{"compound": "gaseous ZnEt2(SMe2)", "system": "name: (dimethyl sulfide)diethylzinc", "method": "ωB97X-D3(BJ)", "net Hirshfeld charge on the Zn atom [e]": 0.40, "charge per ethyl group (Hirshfeld) [e]": -0.28, "Hirshfeld charge on the dimethyl sulfide ligand [e]": 0.16}
{"compound": "gaseous Zn(OMe)2", "system": "name: dimethoxozinc", "method": "ωB97X-D3(BJ)", "net Hirshfeld charge on the Zn atom [e]": 0.66, "Hirshfeld charge summed over the atoms of a single methoxo ligand [e]": -0.33}
{"compound": "gaseous Zn(allyl)Me⁺", "system": "doublet, cation of: (allyl)(methyl)zinc", "method": "ωB97X-D3(BJ)", "net Hirshfeld charge on the Zn atom [e]": 0.61, "q_Hirshfeld(allyl) [e]": 0.45, "Hirshfeld charge on the CH₃ ligand [e]": -0.06, "Hirshfeld spin population on the Zn atom": 0.07, "Hirshfeld spin population on the allyl ligand": 0.88, "Hirshfeld spin on the Me ligand": 0.05}
{"compound": "gaseous ZnCp⁺", "system": "singlet, cation of: (cyclopentadienyl)zinc", "method": "ωB97X-D3(BJ)", "net Hirshfeld charge on the Zn atom [e]": 0.86, "sum of Hirshfeld atomic charges over the C5H5 ligand [e]": 0.14}
{"compound": "gaseous ZnEt(NEtMe)⁻", "system": "doublet, anion of: ethyl(ethylmethylamido)zinc", "method": "ωB97X-D3(BJ)", "remark": "the ion is at best metastable", "net Hirshfeld charge on the Zn atom [e]": 0.03, "Hirshfeld partial charge on the ethyl (Et) ligand [e]": -0.45, "q_Hirshfeld(NEtMe) [e]": -0.57, "Hirshfeld spin population on the Zn atom": 0.68, "Hirshfeld spin density on the ethyl group": 0.17, "Hirshfeld spin on the ethylmethylamide ligand": 0.15}